- HfSi2 [Cmcm], 0.2 at.% Si-rich: PBEsol + transition-state theory with r²SCAN vibrations (remark: the same calculation in r2SCAN missed its lab check on diffusion in compounds; a lower path may exist) activation energy for net-transport (non-tracer) diffusion of Hf along the c axis at 300 °C 3.67 eV, log10 D_Hf (cm²/s) at 100 °C, ∥ c, net transport, not tracer -51.4, log10 D_Hf (cm²/s) at 300 °C, ∥ c, net transport, not tracer -34.1, log10 D_Hf (cm²/s) at 400 °C, ∥ c, net transport, not tracer -29.3
- HfSi [Pnma], stoichiometric crystal: r²SCAN + transition-state theory with r²SCAN vibrations (remark: this method missed its lab check on diffusion in compounds; a lower path may exist) local Arrhenius slope at 300 °C, as an activation energy, of the net-transport (not tracer) diffusivity of Hf in the a direction 6.08 eV, log10 D_Hf (cm²/s) at 100 °C, ∥ a, net transport, not tracer -81.9, log10 D_Hf (cm²/s) at 300 °C, ∥ a, net transport, not tracer -53.3, log10 D_Hf (cm²/s) at 400 °C, ∥ a, net transport, not tracer -45.3, D0 of Hf along the a axis for net transport (not tracer diffusion) 2 cm²/s, activation volume ΔV* of the net-transport diffusion coefficient of Hf along a (not the tracer coefficient) 1.61 atomic volumes
- HfAl [Cmcm], 0.2 at.% Al-rich: PBEsol + transition-state theory with r²SCAN vibrations (remark: the same calculation in r2SCAN missed its lab check on diffusion in compounds; a lower path may exist) local Arrhenius slope at 300 °C, as an activation energy, of the net-transport (not tracer) diffusivity of Hf in the a direction 3.92 eV, log10 D_Hf (cm²/s) at 100 °C, ∥ a, net transport, not tracer -55.6, log10 D_Hf (cm²/s) at 300 °C, ∥ a, net transport, not tracer -37.4, log10 D_Hf (cm²/s) at 400 °C, ∥ a, net transport, not tracer -32.2
- Hf2Si [I4/mcm], stoichiometric composition: r²SCAN + transition-state theory with r²SCAN vibrations (remark: this method missed its lab check on diffusion in compounds; a lower path may exist) activation energy for net-transport (non-tracer) diffusion of Hf along the c axis at 300 °C 5.98 eV, log10 D_Hf (cm²/s) at 100 °C, ∥ c, net transport, not tracer -81.2, log10 D_Hf (cm²/s) at 300 °C, ∥ c, net transport, not tracer -53.0, log10 D_Hf (cm²/s) at 400 °C, ∥ c, net transport, not tracer -45.2, D0,c(Hf), net-transport diffusivity, not tracer 0.4 cm²/s, c-axis diffusion activation volume of Hf for net transport, not tracer diffusion 1.19 atomic volumes